With r2SCAN, we obtain for MnZn<sub>6</sub>Ga (Amm2) a product of resistivity and electron mean free path along the least favourable axis of 17.7 ×10⁻¹⁶ Ω m².
Calculations on BaLaPd2Zn2 (P-3m1) with r2SCAN yield a C<sub>abs</sub>/V of a small sphere in water (400–700 nm) of 28 μm²/μm³ and a C<sub>abs</sub>/V of a small sphere in water (700–1350 nm) of 5.3 μm²/μm³.
With r2SCAN, we obtain for Sr<sub>4</sub>Mg<sub>3</sub>In (P4/mmm) a plasma energy ħω_p of 4.08 eV, a √⟨v_F²⟩ of 5.41 ×10⁵ m/s, a ρλ of 17.4 ×10⁻¹⁶ Ω m², a minimum plasma frequency of 3.69 eV, a largest intraband plasma frequency of 4.26 eV and a ρ<sub>0λ</sub> along the best axis of 16.0 ×10⁻¹⁶ Ω m².
Calculations on CrVI6 (C2/c) with r2SCAN+U+rVV10 yield a formation energy relative to the convex hull of 3 meV/atom, a D<sub>calc</sub> of 5.14 g/cm³ and a formation energy with SOC of -0.559 eV per atom.